Computed values

the gas-phase reaction Al(CH3)3 + Si(OH)(OSiH3)3 → Al(OSi(OSiH3)3)(CH3)2 + CH4 (second reactant: a molecular model of a lone silanol; surface modeled: silica) was studied in PBE0-D3(BJ)//ωB97X-D3(BJ) (remark: not checked against measurements; the new group bends back onto the metal, which a surface may not allow), where its ΔHr(T = 298 K) equals -177.7 kJ/mol.